First-principles data

With r2SCAN+U, we obtain for Fe2V4O13 in P21/c a B0 of 43 GPa.